Computed values

Sc$_{6}$Zn$_{2}$Al$_{3}$In (I4mm) | DFT-LDA (remark: doubtful: it includes the strain energy of another functional's geometry) | energy of formation: -0.5 eV/atom
HfTeSe (C2/m), +1.5% biaxial strain in the (100) plane, other dimensions held | r2SCAN+D3(BJ) | energy relative to the unstrained cell: 4.588 meV/atom | mean in-plane stress, positive in tension: 1.706 GPa
Na$_{2}$HgTe$_{2}$ (I4/mmm) | evGW0@r2SCAN | calculated band gap: 2.6 eV
Ge$_{3}$Si$_{6}$C (Cm), -3% uniaxial strain along [001] | r²SCAN (remark: without LO-TO splitting) | top optical phonon: 663 cm-1